DFT results

compound & symmetry & method & result \\
\hline
BaAuIn$_2$Si & I4mm, No. 107 & r2SCAN & mean Bader atomic volume of barium 26.5 Å³; mean Bader atomic volume of gold 28.5 Å³; mean Bader atomic volume of indium 23.5 Å³; mean Bader atomic volume of silicon 24.2 Å³ \\
RbAgBaI$_4$ & P2$_1$/m, No. 11 & r2SCAN+rVV10 & mean Bader atomic volume of rubidium 30.7 Å³; mean Bader atomic volume of silver 23.9 Å³; mean Bader atomic volume of barium 29.4 Å³; mean Bader atomic volume of iodine 52.0 Å³ \\